compound & symmetry & case & functional & result \\
\hline
SCl6 & R-3 & - & r2SCAN+rVV10 & average volume per atom 23.4 Å3/atom \\
Li$_{2}$Sb & Pmmn, No. 59 & wavelength: 555, thickness: 10 & PBEsol, from the optical spectrum & plasma frequency of the Drude term 5.27 eV \\
Al$_{3}$Tl$_{4}$Ge$_{3}$O$_{12}$Cl & P$\bar{4}$3n, No. 218 & - & DFT (r2SCAN) & mean sound velocity (Debye average) 2.47 km s⁻¹; maximum sound velocity over all directions 4.68 km s⁻¹; minimum sound velocity over all directions 1.95 km s⁻¹; polycrystalline acoustic impedance 23.0 MRayl; Cahill–Watson–Pohl κ$_{L}$,min at room temperature 0.65 W/m-K \\
Be$_{4}$ZnS$_{5}$ & Cm, No. 8 & temperature: 300, bands: hse06, carriers: holes, doping: 19 & r2SCAN's bands fitted to HSE06's (with spin-orbit coupling) & HSE06+SOC band gap of the bands used 3.96 eV \\
Li3Be2GeSi & R3m & - & isotropic Eliashberg theory in PBEsol & superconducting critical temperature T$_{c}$ from the isotropic Eliashberg equations 3.3 K \\
InHSeS & Cmc2$_{1}$, No. 36 & - & r2SCAN+rVV10 & calculated density 4.47 g/cm3; energy relative to competing phases 4 meV atom⁻¹; E$_{coh}$ 3.19 eV per atom \\
BaRb$_{3}$SbTe & P$\bar{6}$m2, No. 187 & - & DFT (r2SCAN) & r2SCAN-calculated ε$_{inf}$ 5.68 \\
PtRhLa$_{2}$P$_{2}$ & P$\bar{6}$m2, No. 187 & - & DFT (r2SCAN) & calculated band gap E$_{g}$ 0.00 eV \\